orthorhombic SnGe2SiO8 [Pmmm, no. 47] by rigid-ion Morse (force field) => shear modulus (Hill average) 127.9 GPa, Young's modulus (Hill average) 331.4 GPa, Poisson's ratio (Hill average) 0.295, longitudinal speed of sound in a polycrystal 8.600 km/s, transverse speed of sound in a polycrystal 4.637 km/s, elastic Debye temperature 720.9 K
monoclinic B2NP [Cm, no. 8] by PET-OMat-S (machine-learned potential) => shear modulus (Hill average) 145.0 GPa, Young's modulus (Hill average) 341.5 GPa, highest zone-centre vibration of the computed cell 986.2 cm⁻¹, energy relative to the R3m order -8.774 meV/atom
monoclinic RuNi3Si4 [Pm, no. 6] by MACE-MPA-0 (machine-learned potential) => shear modulus (Hill average) 82.66 GPa, Young's modulus (Hill average) 213.4 GPa, Poisson's ratio (Hill average) 0.291, longitudinal speed of sound in a polycrystal 6.616 km/s, transverse speed of sound in a polycrystal 3.593 km/s, elastic Debye temperature 512.5 K
rhombohedral Pb6ZnTe7 [R-3m, no. 166] by GFN1-xTB (tight binding) => shear modulus (Hill average) 24.84 GPa, Young's modulus (Hill average) 67.74 GPa, elastic constant C11 111.6 GPa, elastic constant C12 59.75 GPa, elastic constant C13 74.44 GPa, elastic constant C33 106.6 GPa